Simulation summary

r2SCAN+SOC gives the Zr2InN(001) surface in Cmcm (9.2 Å slab) a work function of 3.5 eV.
rev-vdW-DF2 predicts that a Re atom occupying a Mo lattice site (site 2 of 2) in a sheet of Nb2WMo2S10 (substitution level 1/4) has a work function of 6.0 eV.
r2SCAN+SOC gives the Pd13Si2(010) surface in P-1 (12.0 Å slab) a work function of 4.7 eV.
r²SCAN gives the ScAg8(110) surface in I4/mmm (18.3 Å slab) a work function of 4.2 eV.